Ra3FeO5 (Ibam) / r2SCAN / O2 release energy: 5.44 eV per molecule / mass of O2 liberated in step 1 per unit mass of starting material: 1.0 %
Ca2Pt3O8 (R-3m) / r2SCAN / O2 release energy: 1.76 eV per molecule / mass of O2 liberated in step 1 per unit mass of starting material: 1.3 %
potassium chromate (K2CrO4) (C2/m, #12) / r2SCAN (remark: the crystal is unstable) / O2 release energy: 4.97 eV per molecule
lead dioxide (PbO2) (Pnma, #62) / r2SCAN (remark: the crystal is unstable) / O2 release energy: -0.07 eV per molecule